First-principles data

MFM capacitor at 0 V (ferroelectric: tetragonal P4mm KNbO₃ (001), both electrodes: Ir (001)), film of 16 cation planes, NbO₂ (bottom) and KO (top) terminations, fcc Ir electrodes coherently strained to the film, sharp interfaces, monodomain, spontaneously switched from P down to P up | r²SCAN+rVV10 (remark: not checked against measurements; sensitive to the k-mesh; a band edge is near the Fermi level in r2SCAN+rVV10, so carriers may spill into the film) | mid-film electric displacement: 34.7 μC/cm2